BiIrO$_4$, (001) thin film, about 7 Å thick (on the ordered crystal's own axes), with P for the outermost Bi
functional: PBEsol
electron affinity: 6.95 eV

TiHfSe$_4$(110) surface (Imma), 5.2 Å film
functional: r²SCAN
electron affinity: 4.80 eV

Pb$_2$HgBr$_4$(001) surface (C2/m), 21.7 Å film
functional: HSE12s
electron affinity: 4.49 eV

YScSb2, (001) film, about 8 Å thick ({110} on the underlying cubic axes), with P for the outermost Sb
functional: r²SCAN
electron affinity: 3.27 eV

GeP (R3m), nanosheet, 3 layers
functional: PBEsol
remark: doubtful
electron affinity: 4.72 eV

TlBr(11$\bar{2}$0) surface (P6$_3$/mmc), 11.2 Å film
functional: r²SCAN
electron affinity: 2.88 eV

SbP (R3m), nanosheet, 1 layer
functional: PBEsol+D3(BJ)
remark: doubtful
electron affinity: 3.56 eV

SnPb$_4$S$_2$Se$_3$(010) surface (Cm), 4.2 Å film
functional: TM
electron affinity: 3.13 eV

tetragonal KBH$_4$(001) surface, 9.8 Å film
functional: HISS
electron affinity: 0.60 eV

CdCaBaSb$_2$(100) surface (Cmc2$_1$), 4.7 Å film
functional: HSE06
electron affinity: 2.88 eV

In$_2$TeS, nanosheet
functional: rev-vdW-DF2
remark: doubtful
electron affinity: 4.97 eV

In3AlAs4 (P3m1), (11-20) surface, 6.3 Å film
functional: r²SCAN
electron affinity: 4.20 eV

Bi2Si2O7 (C2/m), (110) surface, 5.6 Å film
functional: r2SCAN+D3(BJ)-ATM
electron affinity: 3.40 eV

ScSe$_2$, (001) thin film, about 10 Å thick, with S for the outermost Se
functional: r²SCAN
electron affinity: 4.34 eV

SrMg2F6 (P-31m), (11-20) surface, 10.5 Å film
functional: GAM
electron affinity: 2.19 eV

BaIrSbO6 (P312), (11-20) surface, 8.0 Å film
functional: BLYP
electron affinity: 4.88 eV

NbPo$_2$H (R3m), nanosheet, 2 layers
functional: HSE06+D3
electron affinity: 3.27 eV

AlPSiS (P3m1), sheet, 1 layer
functional: r2SCAN+D3(BJ)
remark: doubtful
electron affinity: 4.28 eV

Ga4BP5 (R3m), (11-20) surface, 7.4 Å film
functional: HISS
electron affinity: 4.04 eV

CdAuKS$_2$(010) surface (P2/c), 10.7 Å film
functional: vdW-DF-C09
electron affinity: 2.80 eV

MgSO$_4$(110) surface (I4$_1$/amd), 11.6 Å film
functional: r²SCAN
electron affinity: 2.25 eV

InCdAgS$_3$(010) surface (Cm), 4.1 Å film
functional: HSE06
electron affinity: 3.66 eV

RhTaO4 (P2/c), (001) surface, 5.1 Å film
functional: r²SCAN
electron affinity: 5.38 eV

CoSeBr (C2/m), nanosheet, 3 layers
functional: r2SCAN+rVV10
electron affinity: 4.73 eV

Cd2Zn3S2Te3 (R3m), (11-20) surface, 8.4 Å film
functional: vdW-DF-cx
electron affinity: 3.72 eV

lithium aluminum selenide (010) surface (Pna21, #33), 12.4 Å film
functional: PBEsol
electron affinity: 3.30 eV

Al$_5$As$_2$Sb$_3$(010) surface (Cm), 4.2 Å film
functional: rev-vdW-DF2
electron affinity: 3.84 eV

Hg$_5$S$_3$Se$_2$(100) surface (C2), 9.5 Å film
functional: HISS+SOC
electron affinity: 4.43 eV

monoclinic ZnAs$_2$(001) surface, 11.7 Å film
functional: PBEsol
electron affinity: 4.73 eV

SnBe$_2$SiP$_4$(100) surface (I$\bar{4}$), 5.2 Å film
functional: HSE06
electron affinity: 4.44 eV

Ga3NP2 (Imm2), (010) surface, 5.5 Å film
functional: r²SCAN
electron affinity: 4.89 eV

ThLi$_2$K$_2$S$_4$(010) surface (C2/m), 4.1 Å film
functional: r²SCAN
electron affinity: 1.76 eV